Calculated properties

- 1T-SnSe2 (P-3m1), +3.6% shear strain between [1-100] and [0001]: rev-vdW-DF2 strain energy 0.944 meV atom⁻¹, shear stress τ 0.304 GPa
- rocksalt lanthanum monophosphide (Fm3̄m), +1.2% biaxial strain in the (001) plane: RPBE strain energy 3.990 meV atom⁻¹, mean in-plane normal stress in the tension-positive convention 1.816 GPa